With r²SCAN, we obtain for BaSrIn2Al2Te8 (P422) a volume of 37.0 Å³/atom.